DFT results

Cs₂Na₂MgZnO₄ (C2) by rev-vdW-DF2+U (remark: doubtful: it includes the strain energy of another functional's geometry) => E_mix (ref. CsNaZnO₂ and CsNaMgO₂, both C2/c) -0.936 meV per atom